compound, space group, case, functional, remark, result, expt.
Cu6NbVTe8, P-42m, "Ti on Nb's site, in the growth that favours it most", r2SCAN+rVV10 with HSE06 band edges, -, formation energy with Fermi level at valence band top (charge 0) 0.34 eV; formation energy with Fermi level at valence band top (charge -1) 0.41 eV, -
AgIn0.233Sc0.767O2, R-3m, random alloy, DFT-r2SCAN, -, formation energy -2.19 eV/atom, -
Al2InAs3, "Cc, monoclinic", "Mg_Al, 4a site, fractional coordinates 0.0, 0.25, 0.5, growth limit where the defect forms most readily", r2SCAN+rVV10 with HSE06 band edges, -, formation energy with Fermi level at valence band top (charge 0) 1.24 eV; formation energy with Fermi level at valence band top (charge -1) 1.28 eV, -
rock-salt SrTe, Fm-3m, Sb on Te's site, r2SCAN+rVV10 with HSE06 band edges, -, transition level above valence band (+1/0) 0.28 eV; transition level below conduction band (+1/0) 2.17 eV; transition level above valence band (0/-1) 0.92 eV; transition level below conduction band (0/-1) 1.53 eV, -
tetradymite-type Sb2Te2Se (01-111), "R-3m, rhombohedral", "outermost layer Te, subsurface Sb, from the bulk band edges", r2SCAN+rVV10, -, electron affinity 4.36 eV, -
ScZr6Co2, Immm, "Sc and Zr on each other's sites, charge: 0", DFT-r2SCAN, -, energy to exchange two nearby atoms -0.30 eV, -
GaHg2AgS4, "I-42m, tetragonal", Sr_Ag, r2SCAN with HSE06 band edges, -, transition level above valence band (+1/0) 1.18 eV; transition level below conduction band (+1/0) 0.01 eV, -
FeZnF4 (100), "Cmmm, orthorhombic", "outermost layer F, subsurface ZnFeF2", r2SCAN+U, -, moment within spheres of topmost atoms (Fe) 3.44 μB, -
ordered W0.5Mo0.5S2, "Amm2, orthorhombic", -, r2SCAN+rVV10, -, exfoliation energy 20.8 meV/Å²; exfoliation energy 60 meV/atom; exfoliation energy from a better stacking 22.5 meV/Å², -
cubic magnesium peroxide, -, -, DFT-r2SCAN, -, formation energy -1.87 eV/atom, "formation enthalpy -148.9 kcal/mol, or -2.152 eV/atom (298 K)"
calcium thiosilicate, "Pnma, orthorhombic", Si_i, DD-RSH-CAM, -, transition level above valence band (+4/+2) 1.44 eV; transition level below conduction band (+4/+2) 3.84 eV; transition level above valence band (+2/+1) 2.59 eV; transition level below conduction band (+2/+1) 2.69 eV; transition level above valence band (+1/0) 2.67 eV; transition level below conduction band (+1/0) 2.62 eV, -
BaSb2B4O12 (010), "C2/c, monoclinic", "outermost layer 2 O, subsurface Ba (out of BaB2), 2 B (out of BaB2), 2 O and 2 O, from the bulk band edges", DFT-r2SCAN, -, ionization energy 8.42 eV, -
wurtzite-stannite CZTS (010), -, "outermost layer 2 S, subsurface 2 Cu", DFT-r2SCAN, -, surface energy 0.25 J/m2, -
Ga2AgSr5 (001), "I4/mcm, tetragonal", "outermost layer half a layer of Ag, subsurface 2 Sr", DFT-r2SCAN, -, outer atoms move out from slab middle (Ag) -0.92 Å, -
CdZnSe2, Pmn21, Se on Zn's site, r2SCAN+rVV10 with HSE06 band edges, -, zero phonon line (hole capture at charge -2) 1.15 eV; relaxation energy (hole capture at charge -2) 0.27 eV; emission peak if radiative (hole capture at charge -2) 0.87 eV; emission width at 300 K (hole capture at charge -2) 0.28 eV, -
Sn0.879Zr0.121Se2, "P-3m1, trigonal", random solid solution, r2SCAN+rVV10, -, formation energy -0.56 eV/atom, -
gallium nitride, -, "O–vacancy pair moving on the N sublattice, q=+2", DFT-r2SCAN, "The guest and the vacancy have formal charges of one sign, so they may repel, and be kept together only by the definition", migration barrier (within the (0 0 1) plane) 4.00 eV; top of the highest hop in which the guest moves 3.78 eV; upper bound on the migration barrier (in all three dimensions) 4.44 eV, -
Y(CN2)F, P21/m, "O on N's site, site 2e at 0.56 0.25 0.78, in equilibrium with the phases into which the crystal would decompose", r2SCAN with HSE06 band edges, -, formation energy with Fermi level in mid gap 2.40 eV, -
SnPtCa (101), "Pnma, orthorhombic", "outermost layer Ca, subsurface Pt, Ca and Sn", DFT-r2SCAN, -, tensile surface stress averaged over directions 0.7 N/m, -
BaCuSeF, P4/nmm, "(100) surface, ending in BaCuSeF over BaCuSeF", DFT-r2SCAN, -, tensile surface stress averaged over directions 0.0 N/m, -
RbOH·H2O, "Cmc21, orthorhombic", "V_O, 4a site, fractional coordinates 0, 0.47, 0.1, growth limit where the defect forms most readily", r2SCAN with HSE06 band edges, further charges may be stable, formation energy with Fermi level at valence band top (charge +2) -4.29 eV; formation energy with Fermi level at valence band top (charge +1) -0.30 eV; formation energy with Fermi level at valence band top (charge 0) 1.73 eV, -
C3H9AsN6O4 (1-11), "P-1, triclinic", "outermost layer H, subsurface O, from the bulk band edges", DFT-HSE06, -, ionization energy 7.22 eV, -
GeNb2O6, Cc, "Ga on Ge's site, in the growth that favours it most", r2SCAN with HSE06 band edges, -, formation energy with Fermi level in mid gap 1.26 eV, -
Ga4CdSb4Se (11-20), "R3m, rhombohedral", "outermost layer Ga4CdSb4Se, subsurface Ga4CdSb4Se, from the bulk band edges", r2SCAN+rVV10, -, electron affinity 4.26 eV, -